Simulation summary

Crystal & Symmetry & Case & Theory & Mean density of states in a window of roughly ±0.4 eV centred on E$_F$ [states/eV per atom] \\
\hline
RuRh$_5$Al$_6$ & #71 & Ga$_\text{Al}$ defect (next to 6 Rh and 2 Ru), 1/12 substitution & HISS & 0.111 \\